Simulation summary

formula  symmetry  system  theory  remark  result
α-AlF3(01-12) with one added AlF3 unit  -  ligand transfer F* + Ga(NMe2)3 → NMe2* + GaF(NMe2)2, which hands NMe2 to the added Al atom (originally bonded to 5 F), 1.92 nm² cell  HSE06-D3(BJ)//r²SCAN+rVV10  r2SCAN+rVV10 missed its lab check on barriers; a higher saddle may lie on the way; the product has a lower form; the saddle may be that of another motion  overall barrier (largest rise from any state to a later one, desorption included) 2.77 eV
4H-SiC  -  complex of vanadium at the Si position and a Si-on-C antisite, 4H polytype, charge +2, spin 1/2, on the hexagonal site of C and the hexagonal site of Si, about Cs symmetry, nucleus: V with 4 C at 2.14 to 2.39 Å and 6 Si at 2.17 to 2.64 Å, part of the defect and with the most spin  HSE06  not checked against measurements  quadrupole coupling eQVzz/h of ⁵¹V -5.42 MHz; field-gradient asymmetry η 0.14
cubic BAs  F-43m  Sb at the B position, net spin 0 μB at charge +2 and 1 μB at charge +1  HSE06  such values missed their lab check  emission width at 0 K (electron capture at charge +2) 0.12 eV; emission width at 0 K (hole capture at charge +1) 0.13 eV
AlP (F-43m) with C on 3.12% of the Al sites (7.6×10²⁰ cm⁻³)  -  periodic array of neutral dopants, at the undoped r2SCAN lattice, no spin-orbit coupling  LAK on r²SCAN geometries  not checked against measurements  band velocity relative to the undoped band's (corrected for the array's band folding, conduction band, at the level that one electron per dopant would reach) 0.79; spectral weight kept by the unfolded band (conduction band, at the level that one electron per dopant would reach) 61 %; share of the band on C (conduction band, at the level that one electron per dopant would reach) 9.9 %; share of the band on the replaced atom before doping (conduction band, at the level that one electron per dopant would reach) 1.7 %
a-InGaO (In:Ga = 1:2)  -  In atom (neighbours O at 2.15, 2.24, 2.25, 2.26 and 2.33 Å; H at 1.77 Å; nearest metal Ga at 3.29 Å; 1.77 Å from the defect) at interstitial H (charge -1; as H on metal; nearest metals In at 1.8 Å, Ga at 2.3 Å, Ga at 2.5 Å, In at 3.0 Å and In at 3.1 Å)  r²SCAN ΔSCF  not checked against measurements; a learned potential made the glass; usually not the lowest form at this charge; without the cell's charged background, about 0.2 eV higher per unit of positive charge  core-level In 3d binding-energy shift (relative to its element's mean in the defect-free film) -0.18 eV
initially bare ZrN(100), after replacing 2.4 N per nm² by 3 F each  -  removal of one surface atom as NF3(g), 0.84 nm² cell  RPBE//r²SCAN+rVV10  not checked against measurements; an upper bound  removal energy (at the easiest site found, with any ligands taken from the surface) 15.40 eV
a-InGaZnO (In:Ga:Zn = 5:1:6)  -  Zn atom (neighbours O at 1.91, 1.96, 1.98, 2.10 and 2.27 Å; nearest metal Zn at 2.83 Å; 2.67 Å from the defect) at interstitial H (charge +1; as a hydroxyl; nearest metals In at 2.6 Å, In at 2.6 Å, Zn at 2.7 Å, Zn at 2.7 Å and In at 3.0 Å)  r2SCAN  not checked against measurements; a learned potential made the glass; without the cell's charged background, about 0.2 eV higher per unit of positive charge; with the core hole its sign may differ  initial-state Zn 1s binding-energy shift (relative to its element's mean in the defect-free film) -0.54 eV; initial-state Zn 1s binding-energy shift (relative to the same atom without the defect) -0.50 eV
Ga₂O₃ in the amorphous state  -  Ga atom (bonded to 4 O at 1.82 to 1.93 Å), defect-free, quenched sample 6  HSE06 on r²SCAN geometries  such values missed their lab check; a learned potential made the glass  quadrupole coupling C_Q of ⁷¹Ga -20.4 MHz
interstitial H in amorphous In-Ga-Mg oxide (In:Ga:Mg = 1:1:1)  -  -  HSE06  a learned potential made the glass; probably too shallow; leaves out levels buried in the valence band  standard deviation over sites of the filled Kohn-Sham level of H (charge -1) 0.24 eV
ZrO₂ with the monoclinic P21/c structure and dual cation substitution by Ga (9.38%) and V (9.38%)  -  stress-free, one quasi-random Zr26Ga3V3O64 cell  PBEsol  not checked against measurements  mean optical permittivity 5.54
Zr in place of one Co atom 3.0 Å below the Co/Si-terminated CoSi(100) surface  -  -  r²SCAN+rVV10 on rescaled rev-vdW-DF2 geometries  the same calculation in rev-vdW-DF2 missed its lab check on pure metals; the slab may have a lower magnetic state  segregation energy (from the like site 4.3 Å deep, negative if this site is favored) -1.45 eV
Au/Zr(0001) (single adatom)  -  -  RPBE  the same calculation in r2SCAN+rVV10 missed its lab check on metal adatoms; the program warned about an electronic state; the slab's magnetism may be an artefact  adsorption energy from the free atom (negative if bound) -3.778 eV
C₂H₅(ads) on F-precovered Ir(111) with an F areal density of 11.6 × 10^14 cm⁻²  -  1.03 nm² cell  rev-vdW-DF2  -  net Bader charge on the adsorbate 0.29 e; work function change on adsorption -0.78 eV; highest harmonic wavenumber of the adsorbate 3042 cm-1
Dy2O3  Ia-3  interstitial Au  r²SCAN with HSE06 band edges  a lower state may be missing; the carriers may be the host's own; a further charge may be stable  lowest stable charge -1 e
GaAs  -  O at the As position, net spin 0 μB at charge +1 and 1 μB at charge 0  DD-r²SCAN  one charge is never the lowest (negative U)  mass-weighted displacement ΔQ between the charge states (+1/0) 4.44 amu^½ Å; largest displacement of an atom between the charge states (+1/0) 0.49 Å
Al(C₂H₅)₂F adspecies on the Al termination of Ni₂Al₃(10-11)  -  -  rev-vdW-DF2  this method missed its lab check on binding energies  harmonic free energy of adsorption at 10 Pa (200 °C) -0.53 eV; harmonic free energy of adsorption at 10 Pa (300 °C) -0.26 eV; harmonic free energy of adsorption at 10 Pa (400 °C) 0.02 eV
a-InGaZnO (In:Ga:Zn = 2:2:1) with one O atom replaced by F  -  at an O site originally bonded to In at 2.05 Å, In at 2.13 Å, In at 2.16 Å  r2SCAN  a learned potential made the glass; not checked against measurements; one site in one model; includes a lasting rearrangement of the glass  transition level below conduction band (+1/-1) -0.43 eV
Cp adsorbed on Ni-terminated δ-Ni2Si(100) (axes b < a < c) precovered with 15.3 Si per nm²  -  1.05 nm² cell  rev-vdW-DF2  -  net Bader charge on the adsorbate -1.65 e; work function change on adsorption -0.46 eV; highest harmonic wavenumber of the adsorbate 3098 cm-1
NH₂/NH-terminated β-Si₃N₄(0001) (6.0 NH₂ nm⁻², 6.0 NH nm⁻²)  -  band of the scissor of BH2 bonded to B and N (2 modes per cell) at the reacting site after the step N-H* + B2H6 → N-B2H5* + H2, 1.5 nm² cell  rev-vdW-DF2  not checked against measurements; the product may have lower forms  infrared intensity (per cell, field normal to the surface) 6.8 km/mol
hydroxylated wz-ZnO(0001) (5.6 μ-OH nm⁻²)  -  surface O atom (bonded to H and Zn, and to Al of the adsorbate; 0.7 Å above the adsorbate-free surface's top heavy atom) beside reacted AlMe3 (split into C2H6Al (on O) and CH3 (on Zn)), coverage 0.92 per nm²  r²SCAN on r²SCAN+rVV10 geometries  the slab has an unscreened polarization field; other products may be lower  Bader charge of O (ground state) -1.44 e; Bader charge of O (with the core hole, counting its charge) -0.88 e
gas-phase reaction CoF2 → CoF + F  -  -  a collision-limit estimate on CCSD(T)//PBE0-D3(BJ) with Lindemann falloff  not checked against measurements; the program warned about an electronic state; a large T1 diagnostic  log10 of an upper bound on the rate constant in s⁻¹ (300 °C, in 100 Pa of N2) -38.8
HF₂⁻ attack on a Si(OSiH₃)(OH)₂-OSiH₃ cluster representing SiO₂ with Si–O bond rupture in aqueous medium  -  6 further explicit waters, etchant at 1 mol/L, associative path  r²SCAN-D4/SMD//B3LYP-D4  this method missed its lab check  Gibbs energy of the reactant complex relative to the separated reactants (25 °C) 9.0 kJ/mol; Gibbs energy of the first transition state relative to the separated reactants (Si-F forms, 25 °C) 35.1 kJ/mol; Gibbs energy of the first intermediate relative to the separated reactants (adduct, 25 °C) 32.5 kJ/mol; Gibbs energy of the second intermediate relative to the separated reactants (adduct, 25 °C) 33.9 kJ/mol; Gibbs energy of the third transition state relative to the separated reactants (Si-O breaks, 25 °C) 34.2 kJ/mol; Gibbs energy of the product complex relative to the separated reactants (25 °C) 13.5 kJ/mol
amorphous In-Ga-Zn oxide (In:Ga:Zn = 2:3:1)  -  Ga atom (bonded to 4 O; 2.43 Å from the defect) at an O vacancy holding two H (charge +2; as one H on metal and a hydroxyl; the missing O was bonded to 1 In, 2 Ga and 1 Zn; nearest metals Ga at 1.8 Å, Ga at 2.3 Å, In at 2.4 Å, Zn at 2.8 Å and Ga at 3.4 Å)  HSE06 on r²SCAN geometries  such values missed their lab check; a learned potential made the glass  quadrupole coupling C_Q of ⁷¹Ga 16.8 MHz
bare Mo(110)  -  C atom (bonded to H, 2 C and Co, and to Mo of the surface; one of 2 alike) of intact adsorbed CoCp2, coverage 0.89 per nm²  PBEsol ΔSCF on r²SCAN+rVV10 geometries  not checked against measurements; partly dissociated, with a bond stretched by over 18%  core-level C 1s binding-energy shift (relative to C bonded to 4 H in gaseous CH4, after adding the adsorbate-free surface's work function) -1.69 eV